Computed values

Compound & Space group & Case & Method & Result \\
\hline
Sr₆Se₅S & C2/m, No. 12 & free holes & r²SCAN + spin-orbit coupling & maximum power factor per unit relaxation time (PF/τ) at 300 K 6.5 ×10¹⁰ W/(m K² s); maximum power factor per unit relaxation time (PF/τ) at 600 K 18 ×10¹⁰ W/(m K² s); maximum power factor per unit relaxation time (PF/τ) at 900 K 32 ×10¹⁰ W/(m K² s) \\
Hf₅MnZn₄ & P4/mmm, No. 123 & - & r2SCAN & TCR at 300 K 0.36 % per K; 77 K resistivity 5.5 μΩ-cm; ρ_wire (8 nm, 300 K, best of three axes) 49 μΩ-cm; electronic mean free path λ at T = 300 K weighted by contribution to the current 9.8 nm; τ_Drude (300 K) 23 fs; electron thermal conductivity k_e at 300 K (WF law) 23 W m-1 K-1 \\
Ca₂PdO₄ & Pbam, No. 55 & - & r2SCAN & volume 12.4 Å^3/atom \\
LuBiO₂ & R3̄m, No. 166 & - & r2SCAN & enthalpy of formation -2.57 eV atom⁻¹ \\
DyTiO₃Cl & C2/m, No. 12 & at 300 K & r2SCAN & κ-weighted median phonon group velocity for transport along the most conductive direction 2.2 km/s; κ-weighted median phonon lifetime for transport along the most conductive direction 5.2 ps \\
SnNb3S6 & P6322 & - & PBEsol + spin-orbit coupling & ħω_p,a 2.7 eV; plasma frequency ω_p along c 0.77 eV \\
CaAuIn₂ & Cmcm, No. 63 & - & PBEsol + spin-orbit coupling & energy below which phonons contribute half of the electrical resistivity at 77 K 8.7 meV \\
Zr8C4O & P-4m2 & - & r2SCAN & average linear thermal expansivity at T = 300 K 6.3 ppm/°C; mean coefficient of linear thermal expansion from 300 to 1000 K 7.2 ppm/°C; full-QHA average linear expansion coefficient α at 300 K 6.5 ppm/°C; Grüneisen parameter γ at 300 K 1.40; thermal pressure coefficient at 300 K 3.1 MPa/K; zero-point volume expansion 0.48 % of volume \\